Computed values

Formula & Symmetry & System & experiment & Theory & Remark & Result \\
\hline
La₃CrAlS₇ & P6₃, No. 173 & substitutional selenium on the sulfur site (site 1 of 3), on 1 of 14 sublattice sites & - & PBEsol & doubtful: the moment doesn't fit the electron count, so bands are partly filled on this k-mesh & total spin moment per cell 7.5 μB; largest local magnetic moment (spin contribution) 3.132 μB \\
Mg3Sc4 & Fmmm & - & - & r2SCAN & - & atomic volume 23.8 A^3/atom \\
HgVO₃ & P1̄, No. 2 & - & - & HSE06+D3(BJ) & - & formation energy -1.74 eV per atom \\
Mg₂AgInS₄(0 1 0) & Cm, No. 8 & 8.1-Å-thick slab & - & r2SCAN & - & surface formation energy 0.51 J m-2 \\
Cu₄Zn₄Al(1 0 0) & I4/mmm, No. 139 & 7.8-Å-thick slab & - & LDA & doubtful: it includes the strain energy of another functional's geometry & surface formation energy 1.58 J m-2 \\
AuCu2NiSn2 & C2/m & - & - & r2SCAN & - & minimum atomic pair distance r_min 2.479 Å \\
Cu₂HfSe₃(1 1 0) & C2/m, No. 12 & 7.5-Å-thick slab & - & PBEsol & - & ionization energy 5.26 eV \\
ordered Hf₀.₆Ti₀.₄N & I4/mmm, No. 139 & substitutional tantalum on the hafnium site (site 2 of 2), on 1 of 15 sublattice sites & - & PBEsol & - & ΔE_sub 1.38 eV \\
BaFeSi3 & I4mm & (100) surface, 12.7 Å film & - & PBEsol & doubtful & WF 3.25 eV \\
Nb2CSSe & - & neutral S vacancy in a sheet, 35-atom cell & - & PBEsol & doubtful & WF 4.99 eV \\
CdS & Pmmn, No. 59 & - & CdS (hexagonal (greenockite)): band gap = 2.42 eV (direct) & TASK & - & calculated widest band gap in the vicinity of the Fermi level 2.701 eV; calculated occupied-unoccupied gap 2.701 eV \\
ordered Cu₂SiTe₀.₅Se₂.₅ & P1, No. 1 & - & - & PET-OMAD-S (machine-learned potential) & - & formation energy -0.22 eV per atom \\
Ba2PtGa & R3m & (11-20) surface, 4.5 Å film & - & HSE06 & - & N(E) within ~0.2 eV of E_F 0.562 states/eV per atom \\
ordered In₀.₅Al₀.₅Se(0 1 0) & C2/c, No. 15 & 12.1-Å-thick slab & - & BLYP & - & E_vac − E_CBM 4.66 eV \\
SrAu₂Ag₂(1 0 0) & I4/mmm, No. 139 & 8.3-Å-thick slab & - & PBEsol & - & WF 3.54 eV \\
NiCu3 & R-3m & - & - & EAM (force field) & - & atomic volume 11.6 A^3/atom \\
KNbO3 & P4mm & Hf substituting for Nb, 1 in 6 & - & TM & doubtful: it includes the strain energy of another functional's geometry & ΔE_sub -0.03 eV \\
Hf3ZrC2N2 & P4mm & neutral Hf vacancy (site 1 of 3), 32-atom cell, from the pure elements & - & SevenNet-0 (machine-learned potential) & - & E_f 5.90 eV \\
Sc₃GaO & Cmcm, No. 63 & - & - & r2SCAN+D3(BJ)-ATM & - & calculated bandgap 0.00 eV \\
Mn₂SeSO₈ & Amm2, No. 38 & - & - & PBEsol0 & - & total magnetic moment per atom 0.83 μB per atom \\
Nb3Ni2 & I4/mmm & neutral Ni-on-Nb antisite (14-fold site), 25-atom cell & - & MVS & - & N(E) within ~0.4 eV of E_F 0.970 states/eV per atom \\
BaCuZn₂ & R3̄m, No. 166 & - & - & PET-OMAD-S (machine-learned potential) & - & lowest zone-center optical phonon frequency (negative if imaginary) 56.28 cm⁻¹ \\
MoCo₂Al(1 1 0) & P4/mmm, No. 123 & 3.8-Å-thick slab & - & PBEsol & - & calculated bandgap 0.00 eV \\
KLaSiSe₄ & P2₁, No. 4 & substitutional gallium on the silicon site, on 1 of 4 sublattice sites & - & PBEsol & - & ΔE_sub 0.83 eV \\
AgCuCdSiS₄ & I4̄, No. 82 & substitutional chlorine on the sulfur site, on 1 of 16 sublattice sites & - & r2SCAN & - & unit cell dimension a 5.679 Å; cell length c 10.45 Å; mean dopant–neighbour distance over the 4 closest atoms 2.843 Å; ΔV_atom/V_atom 2.477 % \\
Pt₂NiCuAl₆(112̄0) & P3m1, No. 156 & 8.3-Å-thick slab & - & r2SCAN & - & N(E) within ~0.2 eV of E_F 0.326 states/eV per atom \\
CuNiIrS₄ & Imma, No. 74 & neutral antisite nickel on the iridium sublattice, 28-atom simulation cell & - & PBEsol & - & N(E) within ~0.4 eV of E_F 0.518 states/eV per atom \\
TiNbMnRu(1 1 0) & P4mm, No. 99 & 19.3-Å-thick slab & - & HSE06 & - & N(E) within ~0.2 eV of E_F 0.306 states/eV per atom \\
Ba₂NiZn(112̄0) & R3m, No. 160 & 6.5-Å-thick slab & - & r2SCAN & - & surface formation energy 0.51 J m-2 \\
Sc5Ge3 & P63/mcm & In substituting for Sc (8-fold site), 1 in 20 & - & HISS & - & N(E) within ~0.4 eV of E_F 0.390 states/eV per atom \\
Rb₂PdF₃Br & Amm2, No. 38 & - & - & r2SCAN+rVV10 & doubtful & orientationally averaged effective hole mass (harmonic average) 2.364 mₑ \\
Y₂RhPd & Fm3̄m, No. 225 & - & - & r2SCAN+SOC & - & N(E) within ~0.2 eV of E_F 0.481 states/eV per atom; mean Fermi velocity ⟨v_F⟩ 7.002 10⁵ m/s \\